{"compound": "the aqueous equilibrium [Ru(C6H5N3)(H2O)5]³⁺ ⇌ [Ru(C6H5N3)(OH)(H2O)4]²⁺ + H⁺", "system": "ligand, in any protonation state: benzotriazole", "method": "LC-ωPBE-D3(BJ)/SMD//B3LYP-D4 with no outer waters and a literature proton hydration energy", "remark": "the same calculation in ωB97M-V/SMD missed its lab check; the method's mean absolute error on like measurements is 4.1 log units", "pK_a at 25 °C": -5.0}
{"compound": "the aqueous equilibrium [In(C2H7NO)(H2O)4]³⁺ ⇌ [In(C2H7NO)(OH)(H2O)3]²⁺ + H⁺", "system": "ligand, in any protonation state: ethanolamine", "method": "PBE0-D3(BJ)/SMD//B3LYP-D4 with 12 explicit outer waters", "remark": "the same calculation in ωB97M-V/SMD missed its lab check; the method's mean absolute error on like measurements is 2.2 log units; a structure keeps a stray imaginary mode; a species may have a lower form", "pK_a at 25 °C": 1.8}
{"compound": "reaction C2H9N2⁺(aq) ⇌ C2H8N2(aq) + H⁺(aq)", "system": "ligand, in any protonation state: ethylenediamine", "method": "ωB97M-V/SMD//B3LYP-D4 with 12 explicit outer waters", "remark": "the method's mean absolute error on like measurements is 1.1 log units; a structure keeps a stray imaginary mode", "pK_a at 25 °C": 10.3, "standard Gibbs free energy of reaction at 25 °C [kJ/mol]": 58.6}
{"compound": "loss of H⁺ from the neutral complex [Au(OH)(H2O)] to give [Au(OH)2]⁻ in water", "method": "r2SCAN-D4/SMD//B3LYP-D4 with 12 explicit outer waters", "remark": "the same calculation in ωB97M-V/SMD missed its lab check; the method's mean absolute error on like measurements is 2.6 log units", "pK_a at 25 °C": 6.8}
{"compound": "acid-base equilibrium [GeF3(OH)2]⁻ + H2O ⇌ H⁺ + [GeF3(OH)3]²⁻ in water", "method": "ωB97M-V/SMD//B3LYP-D4 with no outer waters and a literature proton hydration energy", "remark": "this method missed its lab check; the method's mean absolute error on like measurements is 4.1 log units", "pK_a at 25 °C": 11.5, "standard Gibbs free energy of reaction at 25 °C [kJ/mol]": 65.8}
{"compound": "H⁺ release from [Bi(H2PO4)(H2O)7]²⁺ yielding [Bi(H2PO4)(OH)(H2O)4]⁺ + 2 H2O in water", "system": "ligand, in any protonation state: phosphate", "method": "LC-ωPBE-D3(BJ)/SMD//B3LYP-D4 with no outer waters and a literature proton hydration energy", "remark": "the same calculation in ωB97M-V/SMD missed its lab check; the method's mean absolute error on like measurements is 4.1 log units", "pK_a at 25 °C": -2.9}
{"compound": "H⁺ release from [Hg(H2O)6]²⁺ yielding [Hg(OH)(H2O)2]⁺ + 3 H2O in water", "method": "r2SCAN-D4/SMD//B3LYP-D4 with no outer waters and a literature proton hydration energy", "remark": "the same calculation in ωB97M-V/SMD missed its lab check; the method's mean absolute error on like measurements is 4.0 log units", "pK_a at 25 °C": -0.4}
{"compound": "the aqueous equilibrium [Hf(C6H4O2)(OH)2(H2O)2] ⇌ [Hf(C6H4O2)(OH)3(H2O)]⁻ + H⁺", "system": "ligand, in any protonation state: catecholate", "method": "r2SCAN-D4/SMD//B3LYP-D4 with no outer waters and a literature proton hydration energy", "remark": "the same calculation in ωB97M-V/SMD missed its lab check; the method's mean absolute error on like measurements is 4.0 log units", "pK_a at 25 °C": 5.1}
{"compound": "aqueous acid–base equilibrium [ReO3F(H2O)2] ⇌ [ReO3F(OH)]⁻ + H⁺ + H2O", "method": "ωB97M-V/SMD//B3LYP-D4 with no outer waters and a literature proton hydration energy", "remark": "this method missed its lab check; the method's mean absolute error on like measurements is 4.1 log units", "pK_a at 25 °C": -2.4, "standard Gibbs free energy of reaction at 25 °C [kJ/mol]": -13.7}
{"compound": "aqueous-phase deprotonation reaction [Ru(C5H7O2)(H2O)4]²⁺ → [Ru(C5H7O2)(OH)(H2O)3]⁺ + H⁺", "system": "ligand, in any protonation state: acetylacetonate", "method": "ωB97M-V/SMD//B3LYP-D4 with no outer waters and a literature proton hydration energy", "remark": "this method missed its lab check; the method's mean absolute error on like measurements is 4.1 log units", "pK_a at 25 °C": 0.1, "standard Gibbs free energy of reaction at 25 °C [kJ/mol]": 0.4}
{"compound": "H⁺ release from [Sn(C3H4N2)(H2O)3]²⁺ yielding [Sn(C3H4N2)(OH)(H2O)]⁺ + H2O in water", "system": "ligand, in any protonation state: imidazole", "method": "DLPNO-CCSD(T)/CBS//B3LYP-D4 plus ωB97M-V/SMD solvation with no outer waters and a literature proton hydration energy", "remark": "the same calculation in ωB97M-V/SMD missed its lab check; the method's mean absolute error on like measurements is 4.4 log units", "pK_a at 25 °C": -0.7}
{"compound": "loss of H⁺ from the neutral complex [MoO2Cl2(H2O)2] to give [MoO2Cl2(OH)(H2O)]⁻ in water", "method": "PBE0-D3(BJ)/SMD//B3LYP-D4 with 12 explicit outer waters", "remark": "the same calculation in ωB97M-V/SMD missed its lab check; the method's mean absolute error on like measurements is 2.2 log units", "pK_a at 25 °C": -0.2}